amorphous In-Zn oxide (In:Zn = 2:1), mean spectrum of 8 random O atoms, defect-free, quenched sample 3, 1 eV broadening, energy scale calibrated to ZnO's measured peak
functional: r2SCAN with a full core hole
remark: not checked against measurements; a learned potential made the glass
O K-edge XAS cross section at the maximum of the sole peak: 0.96 Mb

a-InGaZnO4 obtained at a quenching rate of 3 K ps⁻¹, O atom (neighbours Ga at 1.87 Å (which has 5 O), Ga at 1.89 Å (4 O), Zn at 2.00 Å (4 O), In at 2.24 Å (6 O)), melt-quench model no. 8, without defects, 1 eV smearing, energy calibration from the experimental ZnO peak position
functional: r2SCAN with half a core hole
remark: not checked against measurements; a learned potential made the glass
cross section at the 1st of 3 maxima in the O K-edge NEXAFS spectrum: 1.33 Mb
oxygen K-edge photoabsorption cross section at peak 2 of 3: 1.05 Mb
maximum cross-section of the 3rd of 3 peaks in the O K-edge absorption spectrum: 0.63 Mb

non-crystalline Ga-Zn oxide of metal composition Ga:Zn = 2:1, O atom (neighbours Ga at 1.86 Å (which has 4 O), Ga at 1.87 Å (4 O), Ga at 1.90 Å (5 O)), melt-quench model no. 6, without defects, 1 eV smearing, energy calibration from the experimental ZnO peak position
functional: r2SCAN with a full core hole
remark: not checked against measurements; a learned potential made the glass
cross section at the 1st of 2 maxima in the O K-edge NEXAFS spectrum: 1.26 Mb
oxygen K-edge photoabsorption cross section at peak 2 of 2: 0.99 Mb